Calculated properties

We ran PBE on SnCuAu2 (P3m1) and found that its near-Fermi-level density of states (DOS, window half-width ≈ 0.2 eV) is 0.391 states/eV per atom.

We ran PBE on VBiO4 (P-4m2) and found that its near-Fermi-level density of states (DOS, window half-width ≈ 0.2 eV) is 0.312 states/eV per atom.

When FeCl2 (hexagonal, R-3m) is measured, the ordered moment is 4.4 μB (for Fe, neutron diffraction). We ran PBE on 1T-FeCl2 and found that its near-Fermi-level density of states (DOS, window half-width ≈ 0.2 eV) is 0.759 states/eV per atom, its ⟨v_F⟩ is 1.592 10⁵ m/s, its spin polarisation of the electronic states near the Fermi level is -100 % and its maximum site-projected spin moment is 3.522 μB.

We ran r2SCAN on 9R Li (R-3m) (-1% uniaxial strain along [0001]) and found that its near-Fermi-level density of states (DOS, window half-width ≈ 0.2 eV) is 0.458 states/eV per atom, its ⟨v_F⟩ is 8.331 10⁵ m/s, its total energy per atom referenced to zero strain is 0.508 meV atom⁻¹ and its stress along the uniaxial loading direction (positive for tension) is -0.201 GPa.

When TiSTe (P3m1) is calculated with r2SCAN+rVV10, the near-Fermi-level density of states (DOS, window half-width ≈ 0.2 eV) is 0.426 states/eV per atom.

We ran PBE on ZnLiSb (P4/nmm) ((100)-plane biaxial strain: +1.5%, cell clamped out of plane) (remark: doubtful) and found that its near-Fermi-level density of states (DOS, window half-width ≈ 0.2 eV) is 0.079 states/eV per atom and its mean in-plane stress σ_∥ (positive = tensile) is 1.116 GPa.

When Sn4C3Ge (P3m1) (-0.75% biaxial strain in the (11-20) plane) is calculated with r2SCAN, the near-Fermi-level density of states (DOS, window half-width ≈ 0.2 eV) is 0.224 states/eV per atom.

When VO2(R) is calculated with PBE+U, the near-Fermi-level density of states (DOS, window half-width ≈ 0.2 eV) is 0.638 states/eV per atom, the spin polarisation of the electronic states near the Fermi level is 100 % and the maximum site-projected spin moment is 1.191 μB.

We ran PBE on SnTi2CN2 (P3m1) and found that its near-Fermi-level density of states (DOS, window half-width ≈ 0.2 eV) is 0.247 states/eV per atom.

We ran PBEsol on Al2CoLa (Cmmm) (+3% (001) biaxial strain) and found that its near-Fermi-level density of states (DOS, window half-width ≈ 0.2 eV) is 0.900 states/eV per atom, its total energy per atom referenced to zero strain is 9.262 meV atom⁻¹ and its mean in-plane stress σ_∥ (positive = tensile) is 2.511 GPa.

We ran PBEsol on TaSiC2 (P3m1) (in the TiSiC2 lattice) and found that its near-Fermi-level density of states (DOS, window half-width ≈ 0.2 eV) is 0.452 states/eV per atom and its ⟨v_F⟩ is 3.798 10⁵ m/s.

When a nanosheet of Sn2ZrHfSe8 (biaxial in-plane strain ε = +3%) is calculated with LDA (remark: doubtful), the near-Fermi-level density of states (DOS, window half-width ≈ 0.2 eV) is 0.210 states/eV per atom.

We ran r2SCAN on Ba2TiTaO6 (P4/mmm) (-1.5% biaxial strain in the (001) plane) and found that its near-Fermi-level density of states (DOS, window half-width ≈ 0.2 eV) is 0.235 states/eV per atom.

We ran r2SCAN+SOC on Ti3TaC4 (P-43m) and found that its near-Fermi-level density of states (DOS, window half-width ≈ 0.2 eV) is 0.376 states/eV per atom.

When Nb2VN3 (Immm) (at 4.5 GPa) is calculated with PBEsol, the near-Fermi-level density of states (DOS, window half-width ≈ 0.2 eV) is 0.593 states/eV per atom, the spin polarisation of the electronic states near the Fermi level is 15.84 % and the maximum site-projected spin moment is 0.808 μB.

We ran PBE on osbornite (TiN) (uniaxial strain ε = +1.5% along [001]) and found that its near-Fermi-level density of states (DOS, window half-width ≈ 0.2 eV) is 0.436 states/eV per atom, its ⟨v_F⟩ is 6.848 10⁵ m/s, its total energy per atom referenced to zero strain is 3.494 meV atom⁻¹ and its stress along the uniaxial loading direction (positive for tension) is 7.732 GPa.

We ran PBE on HfZr2N3 (I4/mmm) (+1% biaxial strain in the (100) plane) (remark: doubtful: the k-mesh, or the interpolation on it, may be too coarse) and found that its near-Fermi-level density of states (DOS, window half-width ≈ 0.2 eV) is 0.306 states/eV per atom.

We ran r2SCAN on TiLaGe (P4/nmm) and found that its near-Fermi-level density of states (DOS, window half-width ≈ 0.2 eV) is 0.824 states/eV per atom, its spin polarisation of the electronic states near the Fermi level is -22.64 % and its maximum site-projected spin moment is 0.797 μB.

When TiNbC (P3m1) is calculated with PBEsol, the near-Fermi-level density of states (DOS, window half-width ≈ 0.2 eV) is 1.017 states/eV per atom and the ⟨v_F⟩ is 2.510 10⁵ m/s.

When In2B3PSb4 (R3m) is calculated with PW91, the near-Fermi-level density of states (DOS, window half-width ≈ 0.2 eV) is 0.359 states/eV per atom.

We ran LDA on Sn4Ni4AuAg (Pm) (uniaxial strain ε = +2.4% along [010]) and found that its near-Fermi-level density of states (DOS, window half-width ≈ 0.2 eV) is 0.366 states/eV per atom, its total energy per atom referenced to zero strain is 3.515 meV atom⁻¹ and its stress along the uniaxial loading direction (positive for tension) is 2.881 GPa.

We ran PBE on CaS3 (Pmm2) (remark: doubtful) and found that its near-Fermi-level density of states (DOS, window half-width ≈ 0.2 eV) is 0.158 states/eV per atom.

We ran PBE on ordered NiSi0.25Ge0.75 (Pm) (in the Pt4SiGe3 lattice) and found that its near-Fermi-level density of states (DOS, window half-width ≈ 0.2 eV) is 0.429 states/eV per atom.

When Ru4NbTaTi2 (P4/mmm) is calculated with r2SCAN, the near-Fermi-level density of states (DOS, window half-width ≈ 0.2 eV) is 0.651 states/eV per atom.